DFT results

According to DFT (r2SCAN), La2LuScO6 (C2/m, #12) has a density of 7.03 g/cm³, an energy above competing phases of 30 meV/atom and a cohesive energy of 7.10 eV/atom.
At the r²SCAN+rVV10 level, PbLaBiO6 (P312) shows a density of 7.77 g/cm³, an energy above competing phases of 56 meV/atom and a cohesive energy of 4.79 eV/atom.
At the DFT (r2SCAN) level, TaBO4 (I41/amd) shows a density of 8.00 g/cm³, an energy above competing phases of -68 meV/atom and a cohesive energy of 7.18 eV/atom. Measurements on it find a density of 7.86 g/cm³ (behierite).
According to DFT (PBE), Ba7Cu4S4 (P-3m1, #164) has a density of 4.59 g/cm³, an energy above competing phases of 23 meV/atom, a cohesive energy of 3.78 eV/atom and a states at Fermi level of 0.36 per eV per atom.
At the r²SCAN+rVV10 level, AgNbS2 (P63/mmc) shows a density of 6.34 g/cm³, a cohesive energy of 4.90 eV/atom and a states at Fermi level of 0.036 per eV per atom.
According to r²SCAN+rVV10, delafossite AgScO2 (R-3m, #166) has a density of 5.63 g/cm³, an energy above competing phases of -24 meV/atom and a cohesive energy of 5.80 eV/atom.
According to DFT (r2SCAN), KPaIr2 (Fm-3m, #225) has a density of 13.39 g/cm³, an energy above competing phases of 817 meV/atom, a cohesive energy of 5.24 eV/atom and a states at Fermi level of 0.46 per eV per atom.
According to r²SCAN+rVV10, Cs2CaCl4 (I4/mmm, #139) has a density of 3.05 g/cm³, an energy above competing phases of 7 meV/atom and a cohesive energy of 3.87 eV/atom.